First-principles data

When monoclinic W4Se7S (Cm, #8) is calculated with OFR2 (remark: doubtful: it includes the strain energy of another functional's geometry), the ΔE_mix vs. P63/mmc WSe2 and P63/mmc WS2 is 2.495 meV/atom.